Computed values

r2SCAN meta-GGA predicts that Pd3Pb2As [#36] has a bare Drude plasma energy of 3.57 eV, a minimum unscreened ħω_p over polarizations of 3.36 eV, a lowest plasmon excitation energy of 11.56 eV, a −Re(ε)/Im(ε) at a wavelength of 633 nm of 0.33, a percentage of solar radiation absorbed by an opaque slab of 36 % and a T_vis of a 10 nm film of 23 %.
r²SCAN+U gives Sr3LaFe4O12 [#229] a bare Drude plasma energy of 3.19 eV, a lowest plasmon excitation energy of 1.51 eV, a width of the transparency window above the plasmon of 0.00 eV, a percentage of solar radiation absorbed by an opaque slab of 68 %, a T_vis of a 10 nm film of 71 % and a mean interband ε″ (800–2500 nm) of 4.4.